NaCd$_3$Sn [I4/mmm]
functional: r2SCAN meta-GGA
magnetization M: 0.00 μB/atom

La$_6$MoO$_{12}$ [R-3]
functional: r2SCAN meta-GGA
magnetization M: 0.00 μB/atom

LaCoGe$_2$ [R-3m]
functional: r2SCAN meta-GGA
remark: the magnetic order is undecided
magnetization M: 0.12 μB/atom

GaSn$_2$Br$_5$ [P-1]
functional: r2SCAN meta-GGA
magnetization M: 0.00 μB/atom

Li4CuCl5 [C2/c]
functional: r²SCAN+rVV10
magnetization M: 0.00 μB/atom

YScRh5P2 [P4/mmm]
functional: r2SCAN meta-GGA
magnetization M: 0.00 μB/atom

CaPbTi$_2$O$_6$ [Pc]
functional: r²SCAN+rVV10
magnetization M: 0.00 μB/atom

Cs$_2$InBiH$_2$ [Imm2]
functional: r2SCAN meta-GGA
magnetization M: 0.00 μB/atom

Na5SnTe [P4/mmm]
functional: r2SCAN meta-GGA
magnetization M: 0.00 μB/atom

BaSc$_2$F$_8$ [Amm2]
functional: r2SCAN meta-GGA
magnetization M: 0.00 μB/atom

NiP$_8$ [P1]
functional: r2SCAN meta-GGA
magnetization M: 0.00 μB/atom

Co$_2$AsTe$_2$ [P6$_3$/mmc]
functional: r²SCAN+rVV10
magnetization M: 0.00 μB/atom

marcasite FeS2 [Pnnm]
functional: r²SCAN+rVV10
magnetization M: 0.00 μB/atom

NdIrPt$_2$Be$_2$ [Pmma]
functional: r²SCAN+rVV10
remark: 4f moments left out
magnetization M: 0.00 μB/atom

Ti$_2$WCo$_9$ [R3m]
functional: r2SCAN meta-GGA
magnetization M: 0.59 μB/atom

BaNb$_2$Si$_3$O$_{12}$ [P2$_1$3]
functional: r2SCAN meta-GGA
magnetization M: 0.00 μB/atom

KNaSn [P6$_3$/mmc]
functional: DFT (PBEsol)
magnetization M: 0.00 μB/atom

MgRhSb [F-43m]
functional: r2SCAN meta-GGA
magnetization M: 0.00 μB/atom

Al2TeO6 [P-31m]
functional: r²SCAN+rVV10
magnetization M: 0.00 μB/atom

Cs$_3$BaF$_5$ [R3m]
functional: r2SCAN meta-GGA
magnetization M: 0.00 μB/atom

ThSiSe [I4/mmm]
functional: r2SCAN meta-GGA
magnetization M: 0.00 μB/atom

Rb$_2$PoO$_3$ [P2$_1$/c]
functional: r2SCAN meta-GGA
magnetization M: 0.00 μB/atom

TiTcCo [Ima2]
functional: r2SCAN meta-GGA
remark: the magnetic order is undecided
magnetization M: 0.00 μB/atom

BaCuAg [P-6m2]
functional: r2SCAN meta-GGA
magnetization M: 0.00 μB/atom